Simulation summary

According to HSE06 on r2SCAN geometries, a Ga atom (bonded to 4 O at 1.81 to 1.90 Å) (the 3rd highest in coupling of 3 such) in amorphous oxide of Ga and Zn in the atomic ratio 1:1 (defect-free, melt-quenched sample 3) (remark: such values missed their lab check; a learned potential made the glass) has a ⁷¹Ga quadrupolar coupling constant C_Q of 15.9 MHz.
At the HSE06 on r2SCAN geometries level, an O atom (bonded to 2 Ga and 1 Zn at 1.84 to 1.90 Å) in amorphous Ga-Zn oxide (Ga:Zn = 2:1) (defect-free, quenched sample 7) (remark: such values missed their lab check; a learned potential made the glass) shows a ¹⁷O quadrupole coupling C_Q (eQV_zz/h) of 5.60 MHz.
According to RPBE, a 3-atom Mg cluster on θ-TaN(0001) with a full layer of NH in the sites of the next N (no chemical reaction with the support) (remark: the same calculation in r2SCAN+rVV10 missed its lab check; rests on an intact structure that is metastable against reacting with the surface; an idealized termination) has an energy change on going from the flat-lying to the heaped or upright form of -0.10 eV.
According to LAK on r2SCAN geometries, a Ga atom (bonded to 5 O; 2.77 Å from the defect) at interstitial H (charge -1; as H on metal; nearest metals Ga at 1.6 Å, Ga at 1.7 Å, Ga at 2.8 Å, Ga at 3.0 Å and Ga at 3.1 Å) in amorphous oxide of Ga and Zn in the atomic ratio 5:1 (remark: such values missed their lab check; a learned potential made the glass; usually not the lowest form at this charge) has a ⁷¹Ga quadrupolar coupling constant C_Q of -10.9 MHz.
At the r2SCAN ΔSCF on HSE06 geometries level, a Hf atom (bonded to 1 H at 1.98 Å and 5 O at 2.00 to 2.16 Å; bonded to the added H; 0.9 Å into the amorphous HfO2 from the interface) at interstitial H (charge -1; 2.3 Å into the amorphous HfO2 from the interface) in a stack of amorphous HfO2 on amorphous Al2O3 (remark: atoms' shifts narrowly missed their lab check; one small model of the interface; the frozen core made Hf's shifts 21% too large in test molecules) shows a Hf 4f core-level shift (CLS) referenced to the same atom in the defect-free cell of -0.58 eV.
At the DFT-r2SCAN level, an O atom (bonded to 3 Ga; 2.73 Å from the defect) at interstitial H (charge -1; as a hydroxyl; nearest metals Ga at 2.4 Å, Ga at 2.4 Å, Ga at 2.5 Å, In at 2.6 Å and Ga at 2.8 Å) in amorphous In-Ga-Zn oxide (In:Ga:Zn = 1:4:1) (remark: not checked against measurements; a learned potential made the glass; metals trap two of the electrons, and in HSE06 such forms are almost never as stable as charge +1; includes a lasting rearrangement of the glass; without the cell's charged background, about 0.2 eV higher per unit of positive charge; with the core hole its sign may differ) shows an initial-state chemical shift of the O 1s binding energy from its mean in the defect-free film of 0.26 eV and an initial-state oxygen 1s core-electron binding energy minus that of the same atom without the defect of -0.04 eV.
According to r2SCAN ΔSCF, an O atom (neighbours Zn at 1.97 Å (which has 5 O), Zn at 2.03 Å (4 O), Zn at 2.04 Å (4 O), Zn at 2.06 Å (4 O), Zn at 2.50 Å (5 O); 2.85 Å from the defect) at an O vacancy holding one H (charge -1; as H on metal; the missing O was bonded to 4 Zn; nearest metals Zn at 1.7 Å, Zn at 1.8 Å, Zn at 2.3 Å, Zn at 3.2 Å and Zn at 3.4 Å) in amorphous oxide of In and Zn in the atomic ratio 1:2 (remark: not checked against measurements; a learned potential made the glass; it may ionize in a larger cell; metals trap two of the electrons, and in HSE06 such forms are almost never as stable as charge +1; includes a lasting rearrangement of the glass; without the cell's charged background, about 0.2 eV higher per unit of positive charge) has a XPS chemical shift ΔEb of the O 1s level relative to its mean in the defect-free film of 0.17 eV.
According to ωB97M-V//ωB97X-D3(BJ), the gas-phase abstraction NbH3Cp2 + CH3 → NbH2Cp2 + CH4 has a quantum tunnelling correction factor at 100 °C from the Eckart model for the highest transition state of 1, a quantum tunnelling correction factor at 200 °C from the Eckart model for the highest transition state of 1, a quantum tunnelling correction factor at 300 °C from the Eckart model for the highest transition state of 1 and a quantum tunnelling correction factor at 400 °C from the Eckart model for the highest transition state of 1.
At the LDA on r2SCAN+rVV10 geometries level, a shorted metal-ferroelectric-metal structure of Pca2_1 Hf₀.₅Zr₀.₅O₂(001) with Ta-terminated TaN(111) as top and bottom electrodes (8 cation planes thick, ordered alloy, rock-salt TaN strained to fit the film, abrupt single-domain model, polarization counted from cubic fluorite, with 1/2 O removed and 1/2 N added for each outermost cation at its top interface, polarized toward the top interface) (remark: not checked against measurements; an electrode reconstructed; a band edge is near the Fermi level in r2SCAN+rVV10, so carriers may spill into the film; electrons in the film probably pin an interface's barrier; an electrode reconstructed in the reference capacitor) shows a change in conduction band offset at the top electrode relative to the stoichiometric interface of -1.37 eV.
According to PBEsol ΔSCF on r2SCAN geometries, Na on Cd's site in zinc-blende CdTe (F-43m) (charge -1, atom: Cd with 4 Te at 2.79 to 2.86 Å, 4.7 Å from the defect) (remark: such values missed their lab check, which had only other elements) has a Cd 3d core-level shift relative to the perfect crystal of -0.28 eV.
According to RPBE on rescaled r2SCAN geometries, a free-standing (100) slab, 0.51 nm thick, of ScAl (Pm-3m) (conduction along [011] at 300 K, 3 layers of atoms, each face ending in aluminum) (remark: not checked against measurements) has a Sharvin conductance per unit width with EF shifted by -0.2 eV of 6.90 G₀/nm, a Sharvin conductance per unit width with EF shifted by -0.1 eV of 6.19 G₀/nm, a Sharvin conductance per unit width with EF shifted by +0.1 eV of 4.47 G₀/nm and a Sharvin conductance per unit width with EF shifted by +0.2 eV of 3.79 G₀/nm.
At the DD-r2SCAN + one-dimensional multiphonon theory with HSE06 coupling level, oxygen on the nitrogen site in disilicon dinitride oxide (Cmc2₁) (spin state with total moment 0 μB for defect charge +1 and 1 μB for defect charge 0) (remark: one charge is never the lowest (negative U); one vibration describes it poorly; from an extrapolated curve; other routes probably dominate; such values missed their lab check badly, and real capture can be far faster) shows a direct NMP electron capture cross section, 300 K, charge state +1 of 3.5e-14 cm².
At the PBEsol ΔSCF on r2SCAN geometries level, substitutional oxygen paired with substitutional beryllium in diamond (carbon) (charge -2, atom: C with 3 C at 1.50 to 1.51 Å and 1 Be at 1.65 Å, 1.6 Å from the defect) (remark: such values missed their lab check; one k-point can split like atoms by about 0.3 eV) shows a C 1s core-level shift relative to the perfect crystal of -3.90 eV.
According to r2SCAN+rVV10, tungsten diselenide (P6₃/mmc) (2H, (10-10)[-12-10] shear, all other stress components relaxed) has a shortest W–Se bond length at peak stress among bonds present in the unstrained crystal of 2.46 angstrom and a max. W-Se interatomic distance at max. stress (zero-strain neighbor list) of 2.61 angstrom.
According to DD-PBE0 on HSE06 geometries, substitutional tin on the hafnium site paired with substitutional sulfur on the oxygen site in monoclinic hafnia (P2₁/c) (charge +1, spin 1/2, on the O site with 3 Hf at a mean 2.08 Å, about C1 symmetry, nucleus: O with 2 Hf at 2.08 to 2.09 Å, 1 Sn at 2.22 Å and 1 S at 2.37 Å, 2.37 Å from the atom with the most spin) (remark: this charge is never the stable one) has a Fermi contact hyperfine coupling a_iso of ¹⁷O of -55.4 MHz, an A_dip(¹⁷O) (A∥ = A_iso + 2A_dip) of -57.8 MHz, an oxygen-17 quadrupole coupling constant (QCC) of -4.52 MHz and a Voronoi spin population of the atom of 0.347 electrons.
At the harmonic transition-state theory on r2SCAN+rVV10//rev-vdW-DF2 level, the reaction Pt(CH3)2(CO)2* → Pt(CH3)(CO)2* + CH3* on Si-terminated PtSi(011) (axes b < a < c) precovered with 3.8 CH3 per nm² (surface cell area 1.58 nm²) (remark: the same calculation in rev-vdW-DF2 missed its lab check on clean surfaces' barriers; may be too fast, as any rise to the separated fragments isn't counted) shows a log10 kf(200 °C) in s⁻¹ of 9.3, a log10 kf(300 °C) in s⁻¹ of 9.9, a log10 kf(400 °C) in s⁻¹ of 10.2 and a log10 γ (reaction probability per gas-phase collision with the surface, no blocking by the layer, 300 °C) of 0.0.
At the DFT-r2SCAN level, Zn interstitial at the As-core 30° Shockley partial dislocation in aluminum arsenide (F-43m) (Burgers vector 1/6⟨112⟩, line along ⟨110⟩, glide plane (111), core structure: glide set, with its core atoms paired along the line, one defect per 16.1 Å of line) (remark: this method missed its lab check in Si) shows a binding energy to the dislocation (positive = attractive) at a Fermi level 0.69 eV above the VBM of 2.02 eV and a binding energy to the dislocation (positive = attractive) at a Fermi level 1.05 eV above the VBM of 2.74 eV.
According to LAK on r2SCAN geometries, a Ga atom (bonded to 5 O; 3.55 Å from the defect) at interstitial H (charge -1; as H on metal; nearest metals Ga at 1.7 Å, In at 1.9 Å, Ga at 3.1 Å, Ga at 3.2 Å and In at 3.2 Å) in amorphous oxide of In and Ga in the atomic ratio 1:2 (remark: such values missed their lab check; a learned potential made the glass; usually not the lowest form at this charge; includes a lasting rearrangement of the glass) has a ⁷¹Ga quadrupolar coupling constant C_Q of -8.5 MHz.
According to rev-vdW-DF2//r2SCAN+rVV10, the removal of one surface atom as SiH4(g) on 4H-SiC(000-1), with one H on each top C atom, after adsorbing 2.0 H per nm² (0.98 nm² cell) (remark: not checked against measurements; a rebuilt layer, which a real surface needn't reach; an upper bound; on the hexagonally stacked one of this polytype's two terraces) has a removal energy at the easiest site found, with any ligands taken from the surface of 5.19 eV.
At the HISS level, substitutional cadmium on the zirconium site in monoclinic zirconium dioxide (spin state with total moment 1 μB for defect charge +1 and 0 μB for defect charge 0) (remark: the same atoms are lower as another defect; such values missed their lab check) shows a relaxation energy in charge state +1, from the equilibrium geometry of charge state 0 of 1.38 eV, an electron–phonon coupling strength (Huang–Rhys factor) in charge state +1, from the geometry of charge state 0 of 35, a 1D effective phonon energy ħΩ, charge +1, +1/0 CCD of 35 meV, a relaxation energy in charge state 0, from the equilibrium geometry of charge state +1 of 1.45 eV, an electron–phonon coupling strength (Huang–Rhys factor) in charge state 0, from the geometry of charge state +1 of 34 and a 1D effective phonon energy ħΩ, charge 0, +1/0 CCD of 38 meV.
At the PBE0-D3(BJ)//ωB97X-D3(BJ) level, the gas-phase protolysis MoCp2Cl2 + CH3OH → Mo(CH3O)CpCl2 + CpH (remark: the same calculation in ωB97M-V missed its lab check on activation energies; spin-contaminated) shows an enthalpic barrier at 298 K from infinitely separated reactants along the singlet reaction path of 112.7 kJ/mol.
According to DD-PBE0 on HSE06 geometries, substitutional platinum on the aluminum site in alpha-aluminum oxide (R-3c) (charge +2, spin 1/2, about C1 symmetry, nucleus: Pt with 6 O at 1.90 to 1.98 Å, part of the defect and with the most spin) (remark: transition-metal guests' couplings missed their lab check; the orbital term is left out, and may be large) has an anisotropic ¹⁹⁵Pt hyperfine coupling constant b (A∥ = a + 2b) of -173 MHz.
According to r2SCAN+rVV10, B on Mo's site in alpha-MoO3 (Pnma) has a nearest-neighbour B–O distance, charge state +2 of 1.39 angstrom, a B off-site displacement, q = +2 of 1.86 angstrom, a nearest-neighbour B–O distance, charge state +1 of 1.34 angstrom, a B off-site displacement, q = +1 of 1.54 angstrom, a nearest-neighbour B–O distance, charge state 0 of 1.45 angstrom and a B off-site displacement, q = 0 of 1.00 angstrom.
At the optB86b-vdW on r2SCAN geometries level, rhenium diffusion via vacancies in IrAl (Pm-3m) (substituting for Al, as a complex with a vacant Al site) (remark: not checked against measurements) shows a vacancy–solute binding energy, positive for attraction of 0.15 eV.